First-principles data

InGa2F9 (space group P321) by DFT-r2SCAN → Pugh ratio (K/G) 0.80, longitudinal speed of sound 4.06 km s⁻¹, shear-wave speed cs 2.78 km s⁻¹, average sound velocity 3.03 km s⁻¹, Debye temperature 387 K, minimum lattice thermal conductivity 0.99 W m⁻¹ K⁻¹
Pb2UO5 (lead uranium oxide) (space group C2/c) by DFT-r2SCAN → mean Bader charge on lead atoms 1.43 e, mean Bader charge on uranium atoms 2.97 e, mean Bader charge on oxygen atoms -1.16 e
Fe3O2(PO4)2 (space group P21/c) by r²SCAN+U → mean Bader basin volume V_Bader of Fe 7.6 Å3, mean Bader basin volume V_Bader of P 2.7 Å3, mean Bader basin volume V_Bader of O 14.4 Å3
Ag3NbTe2Se2 (space group Cmm2) by r²SCAN+rVV10 → electron effective mass for density of states calculations 1.4 m0, Nc at 300 K 4.2e+19 cm⁻³, spacing of the two lowest CBs 0.33 eV, mh* 0.55 m0, hole DOS effective mass 0.56 m0, effective density of states in the valence band at 300 K 1e+19 cm⁻³
Rb2VCl3F (space group Immm) by r²SCAN+U+rVV10 → formation enthalpy -2.27 eV atom⁻¹
Sc-Co-Ni-Ga compound Sc2CoNiGa10 (space group P4/mmm) by DFT-r2SCAN → DOS at the Fermi level 0.25 per eV per atom
Hf-Pd-Al compound HfPd14Al (space group P4/mmm) by DFT-r2SCAN → Al quadrupolar coupling magnitude 1.67 MHz, highest NQR transition frequency for Al 0.500 MHz
Cs3La2TbSe6 (cesium lanthanum terbium selenide) (space group C2/m) by r²SCAN+rVV10 → electron band mass 0.54 m0
Y-Hf-Rh compound Y2HfRh2 (space group P4/mbm) by DFT-r2SCAN → 400–700 nm absorption cross section per volume of a sphere in water in the small-particle limit 13 μm²/μm³, 700–1350 nm absorption cross section per volume of a sphere in water in the small-particle limit 5.2 μm²/μm³
La2Br5 (lanthanum bromide) (space group P21/m) by r²SCAN+rVV10 → calculated smallest direct gap 0.85 eV
CuIrS2 (copper iridium sulfide) (space group P21/m) by DFT-r2SCAN → effective mass of holes at 7° to the c-axis 0.61 m0, hole effective mass along the b axis 0.93 m0, hole effective mass at 7° from the a* axis 1.3 m0
RbAg2AsSe4 (space group I222) by r²SCAN+rVV10 → occupation n_4p per As atom 2.9, occupation n_4p per Se atom 4.6, band center ε_4p − E_VBM of occupied Se states -3.25 eV